DFT results

We ran r2SCAN+rVV10 on Sn₄Se₃S (space group #6) and found that its elastic constant (C46) is 0.0 GPa.

We ran r2SCAN+U on Ag2CrF5 (space group Immm) and found that its elastic constant (C44) is 9.5 GPa, its elastic constant (C55) is 16.0 GPa and its elastic constant (C66) is 21.9 GPa.

When Ba₂Pd₄ZnGa₃ (space group #115) is calculated with DFT-r2SCAN, the elastic constant (C11) is 110 GPa, the elastic constant (C12) is 48.9 GPa, the elastic constant (C13) is 65.9 GPa, the elastic constant (C33) is 95.6 GPa, the elastic constant (C44) is 26.5 GPa and the elastic constant (C66) is 9.0 GPa.

We ran r2SCAN+rVV10 on Ba₃SbP (space group #65) and found that its elastic constant (C44) is 12.7 GPa, its elastic constant (C55) is 7.0 GPa and its elastic constant (C66) is 10.8 GPa.

We ran DFT-r2SCAN on Pd₆InAs (space group #123) and found that its elastic constant (C11) is 202 GPa, its elastic constant (C12) is 154 GPa, its elastic constant (C13) is 144 GPa, its elastic constant (C33) is 211 GPa, its elastic constant (C44) is 61.7 GPa and its elastic constant (C66) is 63.9 GPa.

When HoCoGe (space group #62) is calculated with DFT-r2SCAN, the elastic constant (C44) is 73.9 GPa, the elastic constant (C55) is 62.6 GPa and the elastic constant (C66) is 69.1 GPa.

When Y₄CuTeSe₂ (space group #10) is calculated with r2SCAN+rVV10, the elastic constant (C46) is 22.4 GPa.

We ran r2SCAN+rVV10 on C₁₈H₂₀CuN₆O₈ (space group #2) and found that its elastic constant (C24) is -4.3 GPa, its elastic constant (C25) is 4.8 GPa, its elastic constant (C26) is 0.1 GPa, its elastic constant (C34) is -37.6 GPa, its elastic constant (C35) is 30.7 GPa and its elastic constant (C36) is -9.6 GPa.

When La₂PdPtSi₄ (space group #38) is calculated with DFT-r2SCAN, the elastic constant (C11) is 195 GPa, the elastic constant (C12) is 67.8 GPa, the elastic constant (C13) is 87.9 GPa, the elastic constant (C22) is 182 GPa, the elastic constant (C23) is 88.2 GPa and the elastic constant (C33) is 197 GPa.

When GeV₂O₆ (space group #2) is calculated with r2SCAN+U, the elastic constant (C11) is 452 GPa, the elastic constant (C12) is 80.3 GPa, the elastic constant (C13) is 109 GPa, the elastic constant (C22) is 175 GPa, the elastic constant (C23) is 141 GPa and the elastic constant (C33) is 290 GPa.

We ran DFT-r2SCAN on Ag₂CdGeS₄ (space group #33) and found that its elastic constant (C11) is 81.3 GPa, its elastic constant (C12) is 48.6 GPa, its elastic constant (C13) is 47.1 GPa, its elastic constant (C22) is 75.1 GPa, its elastic constant (C23) is 42.6 GPa and its elastic constant (C33) is 96.6 GPa.

When ZrRuPdIn (space group #216) is calculated with DFT-r2SCAN (remark: elastically unstable), the elastic constant (C11) is 139 GPa, the elastic constant (C12) is 187 GPa and the elastic constant (C44) is 76.5 GPa.

We ran r2SCAN+rVV10 on C22H18CuLu2N2O18 (space group P-1) and found that its elastic constant (C45) is 2.7 GPa, its elastic constant (C46) is 7.2 GPa and its elastic constant (C56) is 8.4 GPa.

We ran DFT-r2SCAN on LuCu2O4 (space group I41/a) and found that its elastic constant (C11) is 275 GPa, its elastic constant (C12) is 114 GPa, its elastic constant (C13) is 122 GPa, its elastic constant (C33) is 410 GPa, its elastic constant (C44) is 71.8 GPa and its elastic constant (C66) is 61.1 GPa.

When Zr₂Ga₂Al (space group #12) is calculated with DFT-r2SCAN, the elastic constant (C44) is 109 GPa, the elastic constant (C55) is 69.2 GPa, the elastic constant (C66) is 88.0 GPa, the elastic constant (C15) is -0.5 GPa, the elastic constant (C25) is -3.6 GPa and the elastic constant (C35) is 0.7 GPa.

When C₄H₁₄N₂O₁₀Te₂V₂ (space group #2) is calculated with r2SCAN+U+rVV10, the elastic constant (C44) is 9.5 GPa, the elastic constant (C55) is 18.0 GPa, the elastic constant (C66) is 13.8 GPa, the elastic constant (C14) is -6.3 GPa, the elastic constant (C15) is -4.6 GPa and the elastic constant (C16) is 1.6 GPa.